Calculated properties

At the r2SCAN level, Ta₃Nb₃As₃SbP₂ (C2, no. 5) shows an average distance d_avg from P to the 6 nearest atoms of 2.592 Å and an average distance d_avg from Sb to the 6 nearest atoms of 2.697 Å.
According to r2SCAN, Ca₂HfZrP₄ (P2/m, no. 10) has an average distance d_avg from P to the 6 nearest atoms of 2.769 Å.
At the r2SCAN level, TaNb₃P₂N₂ (Cm, no. 8) shows an average distance d_avg from P to the 6 nearest atoms of 2.473 Å and an average distance d_avg from N to the 6 nearest atoms of 2.337 Å.
At the HSE06 level, Sr₂Ca₂Mg₂Sb₂AsP (Cm, no. 8) shows an average distance d_avg from P to the 6 nearest atoms of 2.921 Å and an average distance d_avg from Sb to the 6 nearest atoms of 3.100 Å.